Calculated properties

AgCuHgGeTe4 (space group I-4), interstitial F by the study of a defect (r2SCAN, against HSE06's band edges) → defect formation energy at mid-gap under the most favorable growth conditions 1.21 eV, interstitial E_f at E_F = E_g/2 (elemental chemical potential) -2.06 eV